Calculations on an O atom (bonded to 2 In and 1 Zn; to 3 In without the defect; 2.87 Å from the defect) at an O vacancy holding one H (charge -1; as H on metal; the missing O was bonded to 3 In and 1 Ga; nearest metals Ga at 1.9 Å, In at 2.6 Å, In at 2.7 Å, In at 3.1 Å and Ga at 3.2 Å) in a-InGaZnO$_{4}$ at a low density of 5.53 g/cm³ with HSE06 on r2SCAN geometries (remark: such values missed their lab check; a learned potential made the glass; metals trap two of the electrons, and in HSE06 such forms are almost never as stable as charge +1; includes a lasting rearrangement of the glass) yield a NQCC C_Q for ¹⁷O of 2.81 MHz.